DFT (r2SCAN) gives a vacancy on the C site near the SiO2-on-4H-SiC(11-20) interface (0.7 Å into the 4H-SiC from interface 1, at a site bonded to 4 Si) (remark: one site in one model; the defect moves or rebonds away from this site; includes a wider rearrangement of the stack; the same calculation in HSE06 missed its lab check) a transition level above valence band of 4H-SiC (+1/0) of 0.86 eV and a transition level above valence band of 4H-SiC (0/-1) of 2.38 eV.